First-principles data

With DFT-r2SCAN, we obtain for EuBr2 (space group Fm-3m) a net spin moment of 2.33 Bohr magnetons per atom.
Calculations on zinc gallium oxide (space group Imma) with r2SCAN+U yield a net spin moment of 0.00 Bohr magnetons per atom.
With DFT-r2SCAN, we obtain for SrCuBi (space group P63/mmc) a net spin moment of 0.00 Bohr magnetons per atom.
With DFT-r2SCAN, we obtain for intermetallic BaZn (space group Pnma) a net spin moment of 0.00 Bohr magnetons per atom.
With r2SCAN+rVV10, we obtain for Sr2PdO3 (space group Immm) a net spin moment of 0.00 Bohr magnetons per atom.
Calculations on SrSHI (space group P6₃mc) with r2SCAN+rVV10 yield a net spin moment of 0.00 Bohr magnetons per atom.
Calculations on scandium(III) tellurite (space group P2₁/c) with DFT-r2SCAN yield a net spin moment of 0.00 Bohr magnetons per atom.
With DFT-HSE06, we obtain for NaAlTi₃O₈ (sodium aluminum titanium oxide) (space group Cm) a net spin moment of 0.00 Bohr magnetons per atom.
With DFT-r2SCAN, we obtain for Y₂HgO₄ (yttrium mercury oxide) (space group C2/m) a net spin moment of 0.00 Bohr magnetons per atom.
Calculations on Ag2CuPTe4 (space group I-42m) with HSEsol yield a net spin moment of 0.00 Bohr magnetons per atom.
Calculations on Sc₃Hf₂N₄ (scandium hafnium nitride) (space group C2/m) with DFT-r2SCAN yield a net spin moment of 0.00 Bohr magnetons per atom.
With r2SCAN0, we obtain for potassium lutetium double phosphate (space group P3̄) a net spin moment of 0.00 Bohr magnetons per atom.
Calculations on β-AuTi₃ (space group Pm3̄n) with r2SCAN+rVV10 (remark: the magnetic order is undecided) yield a net spin moment of 0.00 Bohr magnetons per atom.
Calculations on TaSb3O7 (space group P-1) with r2SCAN+rVV10 yield a net spin moment of 0.00 Bohr magnetons per atom.
With r2SCANh, we obtain for Ga₂GeTe (space group I4̄2d) a net spin moment of 0.00 Bohr magnetons per atom.
Calculations on Sc₇Si₂Te₂ (space group Imm2) with DFT-r2SCAN yield a net spin moment of 0.00 Bohr magnetons per atom.